Simulation summary

[r²SCAN+rVV10] a-In2O3–SnO2 (66.7 mol% In2O3, 33.3 mol% SnO2) (remark: a learned potential made the glass): harmonic heat capacity (100 K) = 0.164 J/(g K), harmonic heat capacity (150 K) = 0.237 J/(g K), harmonic heat capacity (200 K) = 0.292 J/(g K), harmonic heat capacity (250 K) = 0.333 J/(g K), harmonic heat capacity (300 K) = 0.362 J/(g K), harmonic heat capacity (400 K) = 0.398 J/(g K)